DFT results

| Formula | Space group | Case | Functional | Remark | Result |
|---|---|---|---|---|---|
| NbN | P$\bar{6}$m2, no. 187 | K diffusion via vacancies, Nb-site substitutional–vacancy pair, vacancy also on the Nb site | RPBE on r2SCAN geometries | not checked against measurements; a structure wasn't relaxed in its final electronic state; activation energies built on it missed their lab check | barrier to migration parallel to the (001) plane 2.93 eV; E$_m$ (3D), upper bound 3.24 eV; highest saddle-point energy for solute jumps, relative to the most stable solute–vacancy pair 0.33 eV |
| surface reaction CH$_3$CH(CH$_3$)OH(ads) → CH$_3$C(CH$_3$)OH(ads) + H(ads) on Cp-covered Rh(111) (1.9 Cp nm⁻²) | - | periodic surface cell of 1.57 square nanometres | harmonic transition-state theory on optB88-vdW//rev-vdW-DF2 | the same calculation in rev-vdW-DF2 missed its lab check on clean surfaces' barriers; may be too fast, as any rise to the separated fragments isn't counted | log10 k$_f$(200 °C) in s⁻¹ 5.4; log10 k$_f$(300 °C) in s⁻¹ 6.8; log10 k$_f$(400 °C) in s⁻¹ 7.7 |
| the reaction MoOI4* → MoOI3* + I* on Si-terminated Mo5Si3(110) | - | - | r2SCAN+rVV10//rev-vdW-DF2 | this method puts whole depositions too far uphill | reaction energy at infinite separation of the adsorbed species -1.35 eV |
| O on N's site with added H near the interface of Si3N4 on the polar faces of GaN | - | Si$_3$N$_4$/GaN interface 1, gallium-polar (0001) orientation of the GaN, 1.4 Å into the GaN | HSE06 | one site in one model; its depth differs with its charge; not checked against measurements | passivation reaction energy relative to H$_2$ molecules, with the Fermi level at GaN midgap (negative if exothermic) -0.56 eV |
| ZrB$_2$ | P6/mmm, no. 191 | Nb impurity, rich limits from the elemental reference phases or the onset of spontaneous vacancy formation, neglecting secondary compound phases | PBEsol on r2SCAN geometries | the same calculation in r2SCAN missed its lab check; may not be converged with the cell's size; this route is in doubt | Q (V_Zr mechanism, equilibrium, Zr-rich, from the most stable site) 12.26 eV; equilibrium E$_a$ for Zr-vacancy-assisted diffusion from the ground-state site, B-rich 9.02 eV |
| hydroxylated hexagonal La$_2$O$_3$(0001) (10.0 OH/nm²) | - | In atom (in C2H6In; bonded to 2 C, and to 2 O of the surface) of the adsorbed product of the step O-H* + InMe3 → O-InMe2* + CH4, θ = 0.83 nm⁻² | r2SCAN ΔSCF on r2SCAN+rVV10 geometries | not checked against measurements; one of several forms of this termination; the surface is metastable, as it has a lower form; the product may have lower forms | initial-state contribution to the In 3d5/2 core-level shift relative to In bonded to 3 C in gaseous InMe3 -1.11 eV |
| amorphous mixed oxide of indium, gallium and zinc in the atomic proportions 1:4:1 | - | Ga atom (bonded to 5 O; 2.55 Å from the defect) at interstitial H (charge +1; as a hydroxyl; nearest metals Zn at 2.5 Å, Ga at 2.6 Å, In at 2.6 Å, Ga at 2.8 Å and Ga at 2.8 Å) | HSE06 on r2SCAN geometries | such values missed their lab check; a learned potential made the glass; includes a lasting rearrangement of the glass | ⁷¹Ga quadrupolar coupling constant C_Q 25.9 MHz |
| SnF4(001) | - | ligand transfer F* + GeCl4 → Cl* + GeFCl3, which hands Cl to a top Sn atom (originally bonded to 6 F), 1.65 nm² cell | rev-vdW-DF2//r2SCAN+rVV10 | r2SCAN+rVV10 missed its lab check on barriers | activation energy from the adsorbed state 0.84 eV; transition-state energy relative to the separated reactants 0.58 eV; reverse barrier height referenced to the adsorbed products 1.16 eV; overall barrier height with desorption, max(E$_j$ − E$_i$) for state j after state i 0.84 eV |
| [ReO$_3$(C$_2$HO$_4$)(H$_2$O)$_2$](aq) | - | octahedral, singlet, ligand bound by 1 carboxyl O, protonated at carboxyl O; ligand, in any protonation state: oxalate | B3LYP-D4/C-PCM with 12 explicit outer waters | a species may have a lower form | d$_{av}$(Re–O_carboxyl) 2.137 Å; Re–oxo bond length (avg.) 1.717 Å; ⟨r(Re–OH2)⟩ 2.205 Å; hydrogen-bond number N$_{HB}$ (donor: solute, acceptor: outer waters) 4; hydrogen-bond number N$_{HB}$ (donor: outer waters, acceptor: solute) 3 |
| amorphous mixed oxide of indium, gallium and zinc in the atomic proportions 3:2:1 | - | In atom (bonded to 7 O; to 6 O without the defect; 2.75 Å from the defect) at interstitial H (charge -1; as a hydroxyl; nearest metals Ga at 2.6 Å, Ga at 2.6 Å, In at 2.6 Å, Ga at 2.6 Å and In at 2.7 Å) | LAK on r2SCAN geometries | such values missed their lab check, which had only other elements; a learned potential made the glass; it may ionize in a larger cell; metals trap two of the electrons, and in HSE06 such forms are almost never as stable as charge +1 | ¹¹⁵In quadrupolar coupling constant C_Q -150 MHz |
| HfZrO4 | Pc | Ga on Hf's site next to Y on Hf's site, polar orthorhombic phase, Hf and Zr in alternate (001) planes, charge -1, spin 1/2, about C1 symmetry, nucleus: O with 2 Hf at 2.05 to 2.14 Å and 1 Zr at 2.16 Å, 4.98 Å from the atom with the most spin | HSE06 | a lower, rearranged state exists | ¹⁷O hyperfine coupling (A$_{xx}$ + A$_{yy}$ + A$_{zz}$)/3 -3.27 MHz; axial component of the ¹⁷O hyperfine tensor, (A∥ − A$_{iso}$)/2 -3.26 MHz; electric quadrupole interaction constant eQV_zz/h of O-17 1.32 MHz; EFG asymmetry (V$_{xx}$ − V$_{yy}$)/V$_{zz}$ 0.49; spin density integrated over the atom's Voronoi cell 0.018 electrons; s-projected spin magnetization within the atom's PAW sphere 0.001 electrons |
| unsupported (100) nanosheet comprising 6 cationic layers of orthorhombic Pca21-HfO$_2$ | - | polarization along c, H$_2$O adsorbed on both sides, 2 per side per 25 Å² surface cell | HSE06 on r2SCAN+rVV10 geometries | the same calculation in r2SCAN+rVV10 missed its lab check; the bare film is only metastable | mean H$_2$O uptake energy per molecule, relative to the adsorbate-free film (negative if downhill) -1.187 eV |
| interstitial O near the SiO$_2$/Si$_{0.5}$Ge$_{0.5}$(001) interface, with the Si$_{0.5}$Ge$_{0.5}$ strained to Si | - | interface 2, 3.7 Å into a-SiO$_2$, charge 0: bonded to 1 O + 1 Si, charge -2: bonded to 2 Si | HSE06 | one site in one model; not converged with the cell's size; its depth differs with its charge; this method missed its lab check | effective electron correlation energy, U_eff, of the defect in charge state -1 -0.01 eV |
| HfF4(100) | - | ligand transfer F* + Sn(acac)2 → acac* + SnF(acac), which hands acac to a top Hf atom (originally bonded to 6 F), 1.52 nm² cell | rev-vdW-DF2//r2SCAN+rVV10 | r2SCAN+rVV10 missed its lab check on barriers; a lower path may exist; a more strongly bound state lies off this path; no saddle was found | overall barrier height with desorption, max(E$_j$ − E$_i$) for state j after state i 0.46 eV |
| adsorbed C atom on ZrSi$_2$(021) with Si termination | - | axes c < a < b, 1.6×10¹⁴ C atoms/cm², most stable site | rev-vdW-DF2 | - | vertical offset of C above the highest atoms of the clean substrate 0.11 Å; r(C–nearest Si) 1.80 Å; r(C–nearest Zr) 2.35 Å; Bader effective charge of C -2.16 e |
| single oxygen adatom supported on monolayer PtS$_2$ in the 1T phase | - | - | PBEsol | not checked against measurements | energy change on adsorbing an isolated atom on the surface (negative if bound) -4.435 eV |